Simulation summary

## Ru(EtCp)2 adsorbed on Ir(111), with a quarter layer of O in fcc hollows (2×2), associative (non-dissociative) adsorption at 0.98 nm⁻²
r2SCAN+rVV10 results
remark: partly dissociated, with a bond stretched by over 18%
shortest bond from adsorbate C to surface Ir: 2.10 Å
largest change in C-H bond length on adsorption: 0.200 Å
largest change in C-C bond length on adsorption: 0.047 Å
largest change in Ru-C bond length on adsorption: 0.043 Å